Calculated properties

[r²SCAN0] PbBr2 (space group R-3m): computed E_g (direct) = 4.348 eV [observed: PbBr2 (Pnma): band gap = 4.23 eV (from exciton spectrum)]
[r²SCAN+SOC] monoclinic Pb3Zn4Se7 (space group Cm): computed E_g (direct) = 1.277 eV
[HSE] tetragonal Ga2Se2Te (space group I4_1md), +1.5% biaxial strain in the (001) plane: computed E_g (direct) = 2.642 eV, strain energy per atom = 2.188 meV per atom, mean in-plane normal stress in the tension-positive convention = 0.893 GPa
[HSE] reidite (zirconium silicate) (space group I4_1/a), at 12 GPa: computed E_g (direct) = 6.317 eV, median energy of optical transitions = 12.14 eV